Simulation summary

## HfO2 (space group Pca21), Re on Hf's site
r²SCAN with HSE06 band edges results
remark: a further charge may be stable
lowest stable charge state: -5 e

## luzonite AlGa3As4, nickel on the gallium site (Ni_Ga), an ordered alloy
r²SCAN with HSE06 band edges results
remark: a charge may not be stable; this method missed its lab check
lowest stable charge state: -2 e